Within PBEsol, the band of the Si-H stretch of SiH bonded to Ge and two Si (one mode per cell) at the reacting site after the step Cl* + H* → HCl(g) (at two bonded surface atoms (Ge-Cl and Ge-H)) on otherwise hydrogen-terminated Si(110) surface (1.3 nm² cell) (remark: not checked against measurements; the product may have lower forms) is found to have an IR intensity per cell with the field normal to the surface of 6.6 km/mol.